Calculated properties

Within r²SCAN, ordered RuGe0.2Si0.8 (space group P4/mmm, #123) is found to have a volume of 12.6 Å³ per atom.

RbZnPuF6 (rubidium zinc plutonium fluoride) (space group Imma, #74) was studied in r2SCAN+U, where its nearest neighbours (Zn–F) equals 2.01 Å, its nearest neighbours (Pu–F) equals 2.31 Å and its nearest neighbours (Rb–F) equals 2.98 Å.

As2Se2S (space group R-3m) was studied in r2SCAN + SOC, where its valence spin splitting equals 0.00 meV, its valence spin splitting coefficient α equals 0.00 eV Å, its conduction spin splitting equals 0.00 meV and its conduction spin splitting coefficient α equals 0.00 eV Å.

Ca3Pd2Ga9 (space group Immm) was studied in r²SCAN, where its nearest neighbours (Ga–Ga) equals 2.57 Å, its nearest neighbours (Pd–Ga) equals 2.63 Å and its nearest neighbours (Ca–Ga) equals 3.07 Å.

Cs2Li2RhO4 (cesium lithium rhodium oxide) (space group Immm, #71) was studied in r²SCAN, where its nearest neighbours (Li–O) equals 1.79 Å, its nearest neighbours (Rh–O) equals 1.99 Å and its nearest neighbours (Cs–O) equals 3.12 Å.

the Ca-Mg-Sn compound Ca8Mg2Sn (space group Immm, #71) was studied in r²SCAN, where its resistivity times mean free path along worst axis equals 43.4 ×10⁻¹⁶ Ω m².

the Ca-Ag-Au compound Ca6Ag2Au (space group Immm, #71) was studied in r²SCAN, where its volume equals 30.2 Å³ per atom.

the Ba-Pd-Bi compound Ba2PdBi6 (space group P-3m1, #164) was studied in r2SCAN+rVV10, where its electrons per atom (filled shells, Bi 6p) equals 3.5 and its band centre from the Fermi level (filled shells, Bi 6p) equals -2.58 eV.